DFT results

CH3 adsorbed on Rh(211) precovered with 1.7 (Cp) per nm² (1.78 nm² cell) was studied in rev-vdW-DF2 (remark: this method missed its lab check on clean surfaces; the search may have missed a lower arrangement of the layer; the clean surface's cell may differ in width), where its adsorption energy difference from the bare surface (positive if weaker) equals 0.04 eV.
adsorbed H2O2 on Ir(111) (cyclopentadienyl precoverage 1.9 nm⁻²) (lateral cell area: 1.61 nm²) was studied in rev-vdW-DF2 (remark: this method missed its lab check on clean surfaces; the layer has a lower arrangement that the search missed; the clean surface's cell may differ in width), where its adsorption energy difference from the bare surface (positive if weaker) equals -0.02 eV.